Computed values

compound, symmetry, functional, result
(1 1 -2)-oriented MgHf4N2S4 surface, P2/m, DFT (r2SCAN), work function 3.39 eV
Co5Sn11Ru3Te13, P-1, DFT (r2SCAN), ρ_calc 7.50 g/cm³; signed distance to the hull of all other phases (positive above) 22 meV per atom; E_coh per atom 3.60 eV/atom; electronic DOS g(EF) 0.28 per eV per atom
TlCuMgCdS4, I-4, r2SCAN+rVV10, formation energy per atom -0.74 eV/atom
MgPd2Ga, Fm-3m, DFT (r2SCAN), ρ_calc 8.56 g/cm³; signed distance to the hull of all other phases (positive above) -8 meV per atom; E_coh per atom 3.90 eV/atom; electronic DOS g(EF) 0.37 per eV per atom
LiCuCdSiSe4, Pc, hybrid DFT (HSE06), calculated VBM–CBM gap 2.44 eV
RbZrAsSe, R3m, DFT (r2SCAN), average volume per atom 27.7 A^3/atom
MgScSi2Te6, R3, r2SCAN+rVV10, average volume per atom 29.5 A^3/atom
Sc2WO6, P212121, DFT (r2SCAN), bulk modulus 172 GPa
Ba4Sb2O, Pnma, an optimally tuned hybrid (PBE-based), tuned short-range Hartree–Fock exchange fraction 30.1 %; second central moment of the Wannier function used in the tuning procedure 5.46 Å²
Na2CaGeO4, I-4, hybrid DFT (HSE06), net spin moment 0.00 μB/atom
TlFe(CO3)(TeO3), P1, r2SCAN+U+rVV10, modulus of elasticity in shear 14 GPa; elastic modulus (E) 37 GPa
Sc8C3O6, P-31m, DFT (r2SCAN), net spin moment 0.00 μB/atom
Bi2Re3O12, P-3m1, DFT (r2SCAN), average volume per atom 17.2 A^3/atom
K2MgSnSe4, I-42m, hybrid DFT (HSE06), calculated VBM–CBM gap 2.94 eV
Zr3NbMoMnGe3, Pmn21, DFT (r2SCAN), bulk modulus 143 GPa
Ta6Pd16Ga7, Fm-3m, "a learned potential, on a structure that the potential relaxed and DFT didn't", "equilibrium volume V0 from ML force field relaxation only (no DFT relaxation) 15.14 A^3/atom; formation energy from a machine-learning potential on its own relaxed structure without DFT relaxation -0.460 eV/atom; ΔE_MLIP vs. competing phases (MLIP-relaxed, not DFT-relaxed) 141 meV per atom"